4H-SiC in P63mc, Sc on C's site, 4H polytype, hexagonal (h) C site, charge +3, 2 unpaired electrons, Sc relaxed off the site, like an interstitial beside a vacancy, no free-carrier scattering, averaged over directions
functional: HSE06 (partly with r2SCAN force constants) + T-matrix and Boltzmann transport
remark: the same calculation in r2SCAN missed its lab check on dopants that give free carriers; the defect's scattering is probably a little low; leaves out scattering by the defect's spin or reorientation; rough, as it's largely extrapolated to long waves; from a small supercell, whose images affect the defect strongly
lattice thermal conductivity κ_L (300 K, 1e21 defects/cm³): 56.8 W/m-K